DFT results

[DFT-PBEsol] α-cristobalite SiO2(101) surface with 4.9 single silanol groups per nm², band of the free O-H stretch of hydrogen-bonded OH2 bonded to Mg (one mode per cell) at the reacting site before the step Mg-O-H* + Hf(NMe2)4 → Mg-O-Hf(NMe2)3* + HNMe2 (earlier: MgCp2 binds at O-H and loses Cp as CpH, then H2O replaces the grafted group's Cp with OH, releasing CpH), supercell cross-section 1.6 nm² (remark: other bonds also changed, which the equation doesn't show): mean length of the bonds involved in the stretch = 0.970 Å